| Formula | Symmetry | System | Theory | Result | lab value |
|---|---|---|---|---|---|
| Sc4MnY7N12 | Cm | - | r2SCANh | cell volume per atom 13.2 Å³/atom | - |
| Ga4Na3KTe8 | P21 | - | r²SCAN | G-modulus 9 GPa; E 23 GPa | - |
| V10SrO15(101) surface | Cmce | - | r2SCAN+U | E_ad of CO on a metal(loid) cation -1.57 eV | - |
| AlBa2Se3 | C2/m | neutral Va_Se, Se-rich regime | r2SCAN+rVV10 | formation enthalpy 4.07 eV | - |
| Cu2Si2O5 | Cmcm | - | r²SCAN | calculated direct band gap 2.13 eV | - |
| Ta8Hf2Sc5CuO32(21-2) surface | P2 | - | HSE06, as a correction to r2SCAN | HSE06 ionisation potential (IP) for the lowest-energy facet 5.67 eV; electron affinity χ calculated with HSE06 2.86 eV | - |
| TaCa3F11 | P-1 | - | r2SCAN+rVV10 | calculated density 4.59 g cm⁻³; E_compound − E_competing phases 39 meV atom⁻¹; crystal binding energy relative to isolated atoms 5.60 eV atom⁻¹ | - |
| AgZn2InS4 | Pmn21 | - | HSE06 | calculated VBM–CBM gap 2.27 eV | Ag0.5In0.5ZnS2 (alloy): optical gap 1.95 eV (solid solution of ZnS and AgInS2) |
| Sr4GeSi3O16H8 | P2 | carriers: electrons | HSE06 | minimum vertical separation between the two lowest conduction bands near the CBM (HSE06, up to 5 eV) 1.87 eV | - |
| CuTi27N26 | Fm-3m | no spin | r²SCAN | cell volume per atom 9.7 Å³/atom | - |
| CaB2O4 | Pbcn | - | HSE06 | calculated direct band gap 7.29 eV | - |
| InMo3O6 | P1 | - | r²SCAN | calculated density 5.43 g cm⁻³; E_compound − E_competing phases 157 meV atom⁻¹; crystal binding energy relative to isolated atoms 5.38 eV atom⁻¹ | - |